{"formula": "monoclinic Mo5Nb2Ti5", "sg": "C2/m", "xc": "r2SCAN", "elastic stiffness constant C11 [GPa]": 275, "elastic stiffness constant C12 [GPa]": 141, "elastic stiffness constant C13 [GPa]": 124, "elastic stiffness constant C22 [GPa]": 244, "elastic stiffness constant C23 [GPa]": 155, "elastic stiffness constant C33 [GPa]": 267}
{"formula": "rhombohedral GaZn2Ag", "sg": "R3m", "xc": "r2SCAN", "remark": "elastically unstable", "elastic stiffness constant C11 [GPa]": 93.9, "elastic stiffness constant C12 [GPa]": 84.6, "elastic stiffness constant C13 [GPa]": 64.0, "elastic stiffness constant C33 [GPa]": 169, "elastic stiffness constant C44 [GPa]": 23.8, "elastic stiffness constant C14 [GPa]": 16.3}